YAu2Si2(112) [I4/mmm, No. 139] was studied in DFT-r2SCAN, where its surface energy per unit area equals 1.1 J/m².